DFT results

| Formula | System | Functional | Remark | Result |
|---|---|---|---|---|
| amorphous Si₃N₄ with 4.3 NH₂ and 4.3 NH per 100 Å² of surface | reaction [C2H3O2]* + Ru(EtCp)2 → EtCp* + [C2H3O2]Ru(EtCp) (Ru(EtCp)2 = bis(ethylcyclopentadienyl)ruthenium) at a full inhibitor layer of acetic acid (bound by AcOH + NH2* → C2H3O2* + NH3; 4.3 per nm²), A = 1.16 nm², P = 10 Pa | transition-state theory on ωB97M-V//r²SCAN+rVV10 | not checked against measurements; from a constrained structure, not a true saddle; its edge-sharing tetrahedra may be unusually reactive; one patch of a glass that a learned potential made; the final products' energy is unknown; the slab has a lower form; with estimated vibrations | base-10 logarithm of the per-site net rate in s⁻¹ at 150 °C, assuming no competing reactions -61.4; base-10 logarithm of the per-site net rate in s⁻¹ at 250 °C, assuming no competing reactions -49.9; base-10 logarithm of the per-site net rate in s⁻¹ at 350 °C, assuming no competing reactions -42.1 |
| clean (100)-oriented TiN surface | reaction Ru(C6H6)(chd) → Ru(chd)* + C6H6* (Ru(C6H6)(chd) = (benzene)(1,3-cyclohexadiene)ruthenium) at a full inhibitor layer of butanethiol (bound by BuSH → C4H9S* + ½ H2; 5.6 per nm²), less one molecule per cell,, A = 1.78 nm², P = 10 Pa | transition-state theory on rev-vdW-DF2//r²SCAN+rVV10 | not checked against measurements; from a constrained structure, not a true saddle; its electronic state is in doubt; the final products' energy is unknown; the inhibitors move aside, over an unknown barrier; the reference layer relaxed to a lower form; with estimated vibrations | base-10 logarithm of the per-site net rate in s⁻¹ at 150 °C, assuming no competing reactions -48.8; base-10 logarithm of the per-site net rate in s⁻¹ at 250 °C, assuming no competing reactions -39.7; base-10 logarithm of the per-site net rate in s⁻¹ at 350 °C, assuming no competing reactions -33.5 |
| non-crystalline Al₂O₃ with 7.2 surface OH groups per square nanometer | reaction Ru(tmm)(CO)3 → Ru(tmm)(CO)2* + CO (Ru(tmm)(CO)3 = tricarbonyl(trimethylenemethane)ruthenium) at a full inhibitor layer of acetic acid (bound by AcOH + OH* → C2H3O2* + H2O; 5.4 per nm²), A = 1.11 nm², P = 10 Pa | transition-state theory on rev-vdW-DF2//r²SCAN+rVV10 | not checked against measurements; a higher saddle may lie on the way; a surface atom is drawn up, over an unknown barrier; an unconfirmed saddle; one patch of a glass that a learned potential made; the reference layer relaxed to a lower form; the slab has a lower form; with estimated vibrations | base-10 logarithm of the per-site net rate in s⁻¹ at 150 °C, assuming no competing reactions -32.3; base-10 logarithm of the per-site net rate in s⁻¹ at 250 °C, assuming no competing reactions -26.2; base-10 logarithm of the per-site net rate in s⁻¹ at 350 °C, assuming no competing reactions -22.0 |
| bare W(110) | reaction HfCp(NMe2)3 → Hf(C5H5)(NMe2)2* + NMe2* (HfCp(NMe2)3 = (cyclopentadienyl)tris(dimethylamido)hafnium) at a full inhibitor layer of butyl(dimethylamino)dimethylsilane (bound by SiMe2(nBu)(NMe2) → SiC8H20N* + ½ H2; 2.0 per nm²), 1.48 nm² cell, gas at 10 Pa | transition-state theory on rev-vdW-DF2//r²SCAN+rVV10 | not checked against measurements; from a constrained structure, not a true saddle; the final products' energy is unknown; with estimated vibrations | base-10 logarithm of the per-site net rate in s⁻¹ at 150 °C, assuming no competing reactions -50.6; base-10 logarithm of the per-site net rate in s⁻¹ at 250 °C, assuming no competing reactions -42.3; base-10 logarithm of the per-site net rate in s⁻¹ at 350 °C, assuming no competing reactions -36.6 |
| clean Mo(110) | reaction MoO2Cl2 → MoO2Cl* + Cl* at a full inhibitor layer of hexafluoroacetylacetone (enol) (bound by Hhfac → C5HO2F6* + ½ H2; 2.6 per nm²), less one molecule per cell,, A = 1.54 nm², P = 10 Pa | transition-state theory on optB88-vdW//r²SCAN+rVV10 | not checked against measurements; the product can fall back, so it assumes a further step that takes 1 s; with estimated vibrations | base-10 logarithm of the per-site net rate in s⁻¹ at 250 °C, assuming no competing reactions 0.5; base-10 logarithm of the per-site net rate in s⁻¹ at 400 °C, assuming no competing reactions 0.4; base-10 logarithm of the per-site net rate in s⁻¹ at 550 °C, assuming no competing reactions 0.3 |
| clean Ru(0001) | reaction Ru(PhEt)(Et-chd) → Ru(PhEt)* + Et-chd* (Ru(PhEt)(Et-chd) = (1-ethyl-1,4-cyclohexadiene)(ethylbenzene)ruthenium) at a full inhibitor layer of bis(dimethylamino)dimethylsilane (bound by SiMe2(NMe2)2 → SiC6H17N2* + ½ H2; 1.9 per nm²), A = 1.57 nm², P = 10 Pa | transition-state theory on optB88-vdW//r²SCAN+rVV10 | not checked against measurements; a by-product's leaving isn't counted; a higher saddle may lie on the way; a spectator ligand has slipped on or left its metal; from a constrained structure, not a true saddle; the inhibitors move aside, over an unknown barrier; with estimated vibrations | base-10 logarithm of the per-site net rate in s⁻¹ at 150 °C, assuming no competing reactions -27.6; base-10 logarithm of the per-site net rate in s⁻¹ at 250 °C, assuming no competing reactions -22.4; base-10 logarithm of the per-site net rate in s⁻¹ at 350 °C, assuming no competing reactions -18.8 |
| non-crystalline HfO₂ with 6.7 surface OH groups per square nanometer | reaction PCl3 → PCl2* + Cl*, A = 1.19 nm², P = 10 Pa | transition-state theory on rev-vdW-DF2//r²SCAN+rVV10 | this method missed its lab check on sticking probabilities; an unconfirmed saddle; one patch of a glass that a learned potential made; other bonds change too; the product can fall back, so it assumes a further step that takes 1 s; with estimated vibrations | base-10 logarithm of the per-site net rate in s⁻¹ at 150 °C, assuming no competing reactions 1.9; base-10 logarithm of the per-site net rate in s⁻¹ at 250 °C, assuming no competing reactions 1.3; base-10 logarithm of the per-site net rate in s⁻¹ at 350 °C, assuming no competing reactions 0.3; base-10 logarithm of the per-site net rate in s⁻¹ at 450 °C, assuming no competing reactions -1.4 |
| clean Pt(111) | reaction Hacac → C5H7O2* + H* (by C-H scission, with further changes of bonds; Hacac = acetylacetone (enol)), A = 1.07 nm², P = 10 Pa | transition-state theory on rev-vdW-DF2//r²SCAN+rVV10 | this method missed its lab check on sticking probabilities; assumes that the H is carried off; its electronic state is in doubt; other bonds change too; with estimated vibrations | base-10 logarithm of the per-site net rate in s⁻¹ at 150 °C, assuming no competing reactions 3.3; base-10 logarithm of the per-site net rate in s⁻¹ at 250 °C, assuming no competing reactions 2.4; base-10 logarithm of the per-site net rate in s⁻¹ at 350 °C, assuming no competing reactions 1.8; base-10 logarithm of the per-site net rate in s⁻¹ at 450 °C, assuming no competing reactions 1.4 |
| a-SiO₂ with 4.1 F/nm² | reaction MoCl5 → MoCl4* + Cl* (opening one of the surface's Si-O bonds), A = 1.45 nm², P = 10 Pa | transition-state theory on HSE06-D3(BJ)//r²SCAN+rVV10 | r2SCAN+rVV10 missed its lab check on sticking probabilities; one patch of a glass that a learned potential made; the product can fall back, so it assumes a further step that takes 1 s; the slab has a lower form; with estimated vibrations | base-10 logarithm of the per-site net rate in s⁻¹ at 150 °C, assuming no competing reactions -8.3; base-10 logarithm of the per-site net rate in s⁻¹ at 250 °C, assuming no competing reactions -7.9; base-10 logarithm of the per-site net rate in s⁻¹ at 350 °C, assuming no competing reactions -8.9; base-10 logarithm of the per-site net rate in s⁻¹ at 450 °C, assuming no competing reactions -9.7 |
| Si(100)-(2×1), with one H on each dimer atom | reaction Si-H* + aniline → Si-NHPh* + H2, 1.18 nm² cell, gas at 10 Pa | transition-state theory on rev-vdW-DF2//r²SCAN+rVV10 | this method missed its lab check on sticking probabilities; a lower path may exist; with estimated vibrations | base-10 logarithm of the per-site net rate in s⁻¹ at 150 °C, assuming no competing reactions -16.3; base-10 logarithm of the per-site net rate in s⁻¹ at 250 °C, assuming no competing reactions -13.4; base-10 logarithm of the per-site net rate in s⁻¹ at 350 °C, assuming no competing reactions -11.3; base-10 logarithm of the per-site net rate in s⁻¹ at 450 °C, assuming no competing reactions -9.8 |
| clean Cu(111) | reaction HfCp(NMe2)3 → Hf(C5H5)(NMe2)2* + NMe2* (HfCp(NMe2)3 = (cyclopentadienyl)tris(dimethylamido)hafnium) at a full inhibitor layer of 1,3-dimethylimidazol-2-ylidene (bound by IMe → C5H7N2* + ½ H2; 3.4 per nm²), less one molecule per cell,, A = 1.48 nm², P = 10 Pa | transition-state theory on optB88-vdW//r²SCAN+rVV10 | not checked against measurements; the inhibitors move aside, over an unknown barrier; the product can fall back, so it assumes a further step that takes 1 s; with estimated vibrations | base-10 logarithm of the per-site net rate in s⁻¹ at 150 °C, assuming no competing reactions -33.7; base-10 logarithm of the per-site net rate in s⁻¹ at 250 °C, assuming no competing reactions -30.6; base-10 logarithm of the per-site net rate in s⁻¹ at 350 °C, assuming no competing reactions -28.4 |
| NiSi(010) without adsorbates, in the Pnma convention that takes b as the shortest axis | reaction [C4H9S]* + HfCl4 → Cl* + [C4H9S]HfCl3* at a full inhibitor layer of butanethiol (bound by BuSH → C4H9S* + H*; 4.4 per nm²), A = 1.13 nm², P = 10 Pa | transition-state theory on optB88-vdW//r²SCAN+rVV10 | not checked against measurements; other bonds change too; the product can fall back, so it assumes a further step that takes 1 s; the slab has a lower form; with estimated vibrations | base-10 logarithm of the per-site net rate in s⁻¹ at 150 °C, assuming no competing reactions -3.4; base-10 logarithm of the per-site net rate in s⁻¹ at 250 °C, assuming no competing reactions -5.3; base-10 logarithm of the per-site net rate in s⁻¹ at 350 °C, assuming no competing reactions -6.5 |
| amorphous MoO₃, OH coverage 4.1 nm⁻² (native MoOx model) | reaction O-H* + HfCl4 → O-HfCl3* + HCl, A = 1.46 nm², P = 10 Pa | transition-state theory on HSE06-D3(BJ)//r²SCAN+rVV10 | r2SCAN+rVV10 missed its lab check on sticking probabilities; one patch of a glass that a learned potential made | base-10 logarithm of the per-site net rate in s⁻¹ at 150 °C, assuming no competing reactions 4.0; base-10 logarithm of the per-site net rate in s⁻¹ at 250 °C, assuming no competing reactions 3.7; base-10 logarithm of the per-site net rate in s⁻¹ at 350 °C, assuming no competing reactions 3.3; base-10 logarithm of the per-site net rate in s⁻¹ at 450 °C, assuming no competing reactions 2.9 |
| a-WO₃ surface (4.1 OH nm⁻²) representing the native oxide of tungsten | reaction O-H* + MoCl5 → O-MoCl4* + HCl at a full inhibitor layer of (dimethylamino)trimethylsilane (bound by SiMe3(NMe2) + H* → SiC3H9* + C2H7N; 2.7 per nm²), A = 1.46 nm², P = 10 Pa | transition-state theory on optB88-vdW//r²SCAN+rVV10 | not checked against measurements; a product has no bond to the surface, and might desorb; a surface atom is drawn up, over an unknown barrier; from a constrained structure, not a true saddle; its electronic state is in doubt; may be too low, as electrons probably enter the slab's coarsely sampled conduction band; one patch of a glass that a learned potential made; the true top may be higher; with estimated vibrations | base-10 logarithm of the per-site net rate in s⁻¹ at 250 °C, assuming no competing reactions -18.0; base-10 logarithm of the per-site net rate in s⁻¹ at 400 °C, assuming no competing reactions -14.0; base-10 logarithm of the per-site net rate in s⁻¹ at 550 °C, assuming no competing reactions -11.5 |
| clean (111) face of CoSi₂ exposing a Si-Co-Si triple layer | reaction SiMe3(NMe2) → C5H14NSi* + H* (by C-H scission; SiMe3(NMe2) = (dimethylamino)trimethylsilane), A = 1.10 nm², P = 10 Pa | transition-state theory on optB88-vdW//r²SCAN+rVV10 | r2SCAN+rVV10 missed its lab check on sticking probabilities; assumes that the H is carried off | base-10 logarithm of the per-site net rate in s⁻¹ at 150 °C, assuming no competing reactions 3.8; base-10 logarithm of the per-site net rate in s⁻¹ at 250 °C, assuming no competing reactions 3.1; base-10 logarithm of the per-site net rate in s⁻¹ at 350 °C, assuming no competing reactions 2.6; base-10 logarithm of the per-site net rate in s⁻¹ at 450 °C, assuming no competing reactions 2.3 |
| non-crystalline TiO₂ with 4.1 surface OH groups per square nanometer | reaction O-H* + Mo(NtBu)2(NMe2)2 → O-Mo(NtBu)(NHtBu)(NMe2)2* (Mo(NtBu)2(NMe2)2 = bis(tert-butylimido)bis(dimethylamido)molybdenum), A = 1.46 nm², P = 10 Pa | transition-state theory on r²SCAN+rVV10 | this method missed its lab check on sticking probabilities; one patch of a glass that a learned potential made; the product can fall back, so it assumes a further step that takes 1 s | base-10 logarithm of the per-site net rate in s⁻¹ at 150 °C, assuming no competing reactions 4.2; base-10 logarithm of the per-site net rate in s⁻¹ at 250 °C, assuming no competing reactions 2.2; base-10 logarithm of the per-site net rate in s⁻¹ at 350 °C, assuming no competing reactions -1.2; base-10 logarithm of the per-site net rate in s⁻¹ at 450 °C, assuming no competing reactions -3.7 |